Calculated properties

Q: What does r2SCAN+rVV10 give for B4PN3 (space group Imm2) (remark: doubtful: the cell and its end members may not have kept one structure)?
A: The energy relative to the composition-weighted average of BN and BP in their Fmm2 forms is 310.9 meV/atom.